DD-RSH-CAM gives a substitutional nitrogen impurity at the sulfur site in 2H-tungsten(IV) sulfide (space group P6<sub>3</sub>/mmc, hexagonal) a distance from the N atom to its nearest neighbour, W (charge 0) of 2.00 Å, a displacement of the N atom from the lattice site (charge 0) of 0.53 Å, a distance from the N atom to its nearest neighbour, W (charge -1) of 2.02 Å and a displacement of the N atom from the lattice site (charge -1) of 0.50 Å.